DFT-PBEsol run on FeCo(100) surface in Cmmm, #65, slab thickness = 4.2 Å finished: E_surf = 3.0 J/m2